| Formula | Symmetry | Functional | Remark | E_f [eV/atom] |
|---|---|---|---|---|
| monoclinic PtCrS₄ | #10 | r2SCAN | doubtful: it includes the strain energy of another functional's geometry | -0.56 |
| monoclinic Sn₂GeSi₃N₈ | #6 | PW91 | doubtful: it includes the strain energy of another functional's geometry | -0.28 |
| monoclinic SnHf₃S₈ | #10 | PBE+D3(BJ) | - | -1.38 |
| monoclinic Ge₈S₃Se₄Te | #6 | PBE | doubtful: it includes the strain energy of another functional's geometry | -0.21 |